Computed values

face-centered cubic random alloy of composition Cu<sub>0.917</sub>Mg<sub>0.083</sub> by r²SCAN → average Bader charge of Cu -0.14 e, average Bader charge of Mg 1.58 e